Simulation summary

According to r2SCAN, Ag3SbCl2F6 (space group C2/m) has an energy above hull of 11 meV/atom, a cohesive energy of 3.27 eV/atom, a density of 4.76 g/cm³ and a formation energy with spin-orbit coupling of -1.680 eV/atom.
According to r2SCAN+rVV10, Sr2CaTe3 (space group Immm) has a distance to the next valence band of 0.00 eV.
According to r2SCAN, ScMg5Pd2 (space group Immm) has an interband ε2 (3 eV) of 7.9 and an interband ε2 (5 eV) of 4.1.
At the r2SCAN level, SrRh2GeSi (space group P4/nmm) shows a quadrupole coupling size (Ge) of 37.6 MHz, a highest NQR line (Ge) of 6.27 MHz, a field gradient Vzz (Si) of -2.22 ×10²¹ V/m² and a field gradient's asymmetry (Si) of 0.00.
According to r2SCAN, Li2PdH2 (space group I4/mmm) has an interband ε2 (3 eV) of 1.6 and an interband ε2 (5 eV) of 4.5.
At the r2SCAN level, NaMnSb (space group P4/nmm) shows a field gradient Vzz (Na) of -0.13 ×10²¹ V/m², a field gradient's asymmetry (Na) of 0.00, a quadrupole coupling size (Na) of 0.328 MHz, a highest NQR line (Na) of 0.164 MHz, a field gradient Vzz (Mn) of 1.00 ×10²¹ V/m² and a field gradient's asymmetry (Mn) of 0.00.
According to r2SCAN, Er2MgGe2 (space group P4/mbm) has an interband ε2 (3 eV) of 15 and an interband ε2 (5 eV) of 8.9.
At the r2SCAN+rVV10 level, C12H12N2O2S2Zn (space group Fdd2) shows an electron mass (along a) of 6.3 m_e, an electron mass (along c) of 8.0 m_e and an electron mass (along b) of 8.2 m_e.
According to r2SCAN+U, ZnVSi2O6 (space group C2/c) has a magnetic moment of 0.00 μB/atom.
According to r2SCAN+U, MgMn2(PO4)2F2 (space group P1) has a mean Bader basin volume (Mg) of 5.2 Å³, a mean Bader basin volume (Mn) of 7.7 Å³, a mean Bader basin volume (P) of 2.8 Å³, a mean Bader basin volume (O) of 14.9 Å³ and a mean Bader basin volume (F) of 13.0 Å³.
At the r2SCAN level, Sc2ZrIr2 (space group P-3m1) shows a quadrupole coupling size (Zr) of 40.3 MHz and a highest NQR line (Zr) of 12.1 MHz.
At the r2SCAN level, FrMgInF6 (space group Imma) shows an energy above hull of 0.0 meV/atom, a density of 5.18 g/cm³ and a formation energy with spin-orbit coupling of -3.239 eV/atom.
At the r2SCAN level, TiMo (space group Cmmm) shows a nearest neighbours (Ti–Mo) of 2.67 Å and a nearest neighbours (Mo–Mo) of 2.74 Å.
At the r2SCAN+rVV10 level, WTeSe (space group P-6m2) shows a field gradient Vzz (Te) of -15.3 ×10²¹ V/m², a field gradient's asymmetry (Te) of 0.00, a field gradient Vzz (Se) of -10.1 ×10²¹ V/m² and a field gradient's asymmetry (Se) of 0.00.
According to r2SCAN+rVV10, Rb2KGaAs2 (space group Ibam) has a quadrupole coupling size (K) of 5.22 MHz, a highest NQR line (K) of 2.74 MHz, a field gradient Vzz (Ga) of 0.67 ×10²¹ V/m², a field gradient's asymmetry (Ga) of 0.85, a quadrupole coupling size (Ga) of 2.75 MHz and a highest NQR line (Ga) of 1.53 MHz.
At the r2SCAN level, Ba3Ag2Zn (space group P4/mmm) shows a colour CIELAB (L*) of 67, a colour CIELAB (a*) of -2, a colour CIELAB (b*) of -18 and a colour CIELAB (C*) of 18.